Relaxed structures from a DFT study of the gas-phase ligand exchange Ru(acac)2(CO)2 + BH3 → RuH(acac)(CO)2 + BH2OC(CH3)(CHC(CH3)(O)); acac: acetylacetonate

They can include metastable forms and fragments. Learned potentials proposed many of the starting structures.

The products' complex (1 B, 12 C, 17 H, 6 O and 1 Ru atoms, singlet), relaxed in ωB97X-D3(BJ):
37
pbc="F F F"
Ru 0.507 0.077 -1.764
C -3.682 2.723 -0.092
H -3.254 3.353 -0.887
H -3.929 3.384 0.752
H -4.592 2.232 -0.46
C -2.649 1.734 0.346
O -1.583 2.235 0.868
C -2.829 0.352 0.242
H -3.724 -0.057 -0.223
C -1.956 -0.484 0.952
C -2.201 -1.945 1.127
H -2.012 -2.231 2.172
H -3.216 -2.234 0.828
H -1.463 -2.467 0.496
O -0.893 -0.018 1.51
C 1.518 -2.9 1.288
H 1.165 -3.768 0.712
H 0.747 -2.652 2.035
H 2.446 -3.156 1.814
C 1.683 -1.714 0.364
O 0.726 -1.546 -0.459
C 2.825 -0.91 0.495
H 3.552 -1.204 1.251
C 3.133 0.227 -0.281
C 4.433 0.955 -0.03
H 5.001 1.008 -0.971
H 4.206 1.989 0.274
H 5.046 0.474 0.743
O 2.414 0.725 -1.196
C -1.131 -0.581 -2.324
O -2.118 -1.035 -2.699
C 0.365 1.514 -2.938
O 0.297 2.39 -3.673
B -0.395 1.316 1.024
H 1.101 -0.739 -2.954
H 0.055 1.177 -0.125
H 0.409 1.778 1.783

The products' complex (1 B, 12 C, 17 H, 6 O and 1 Ru atoms, singlet), relaxed in ωB97X-V:
37
pbc="F F F"
Ru 0.548 0.1 -1.764
C -3.76 2.721 -0.042
H -3.402 3.295 -0.911
H -3.913 3.435 0.782
H -4.709 2.228 -0.294
C -2.704 1.737 0.35
O -1.608 2.246 0.801
C -2.888 0.351 0.279
H -3.809 -0.066 -0.127
C -1.977 -0.469 0.96
C -2.205 -1.928 1.18
H -1.985 -2.184 2.228
H -3.227 -2.233 0.916
H -1.479 -2.463 0.543
O -0.889 0.011 1.458
C 1.514 -2.923 1.251
H 1.125 -3.768 0.661
H 0.765 -2.675 2.023
H 2.446 -3.218 1.753
C 1.693 -1.719 0.354
O 0.731 -1.51 -0.453
C 2.852 -0.938 0.492
H 3.588 -1.263 1.23
C 3.153 0.224 -0.25
C 4.455 0.947 0.009
H 5.014 1.027 -0.937
H 4.23 1.972 0.344
H 5.076 0.444 0.763
O 2.422 0.75 -1.142
C -1.075 -0.569 -2.368
O -2.053 -1.029 -2.757
C 0.457 1.518 -2.97
O 0.426 2.378 -3.727
B -0.414 1.331 0.92
H 1.202 -0.737 -2.914
H -0.033 1.165 -0.262
H 0.434 1.81 1.619

An intermediate (1 B, 12 C, 17 H, 6 O and 1 Ru atoms, singlet), relaxed in ωB97X-D3(BJ):
37
pbc="F F F"
Ru -1.642 0.761 0.672
C 2.979 2.258 -0.704
H 3.139 3.29 -1.051
H 3.67 1.58 -1.221
H 3.19 2.241 0.376
C 1.534 1.877 -0.902
O 0.741 2.719 -0.323
C 1.235 0.751 -1.658
H 2.096 0.339 -2.187
C 0.044 -0.016 -1.837
C 0.097 -1.113 -2.88
H -0.889 -1.206 -3.356
H 0.31 -2.064 -2.363
H 0.871 -0.942 -3.64
O -1.03 0.037 -1.195
C -1.925 -3.565 1.04
H -2.696 -3.635 1.822
H -2.427 -3.712 0.072
H -1.178 -4.355 1.191
C -1.32 -2.18 1.07
O -2.156 -1.24 0.915
C 0.069 -2.044 1.269
H 0.643 -2.963 1.387
C 0.766 -0.833 1.412
C 2.249 -0.865 1.695
H 2.776 -0.468 0.812
H 2.472 -0.197 2.541
H 2.618 -1.876 1.911
O 0.277 0.336 1.315
C -2.178 1.228 2.396
O -2.483 1.506 3.46
C -3.337 1.175 -0.036
O -4.357 1.419 -0.481
B -0.721 2.875 -0.479
H -1.247 2.38 0.651
H -1.028 3.999 -0.161
H -1.162 2.503 -1.532

The reactants' complex (1 B, 12 C, 17 H, 6 O and 1 Ru atoms, singlet), relaxed in ωB97X-D3(BJ):
37
pbc="F F F"
Ru 0.392 0.136 -1.594
C 0.67 1.116 2.664
H 0.004 1.771 3.237
H 1.717 1.313 2.936
H 0.479 0.061 2.911
C 0.483 1.318 1.191
O 1.104 0.481 0.394
C -0.303 2.36 0.735
H -0.741 3.002 1.499
C -0.524 2.756 -0.616
C -1.231 4.066 -0.858
H -1.006 4.431 -1.869
H -0.96 4.821 -0.108
H -2.317 3.887 -0.788
O -0.207 2.109 -1.647
C 1.06 -3.905 -0.336
H 0.455 -4.643 0.205
H 1.385 -4.315 -1.303
H 1.964 -3.674 0.25
C 0.329 -2.607 -0.557
O 0.901 -1.822 -1.375
C -0.875 -2.364 0.137
H -1.23 -3.157 0.795
C -1.678 -1.223 0.021
C -2.989 -1.152 0.765
H -2.981 -0.262 1.414
H -3.806 -1.02 0.039
H -3.18 -2.048 1.37
O -1.414 -0.186 -0.675
C 2.089 0.531 -2.345
O 3.1 0.775 -2.804
C -0.324 -0.191 -3.278
O -0.781 -0.399 -4.302
B 2.411 -0.371 0.905
H 3.099 0.428 1.509
H 1.98 -1.273 1.598
H 2.92 -0.753 -0.121
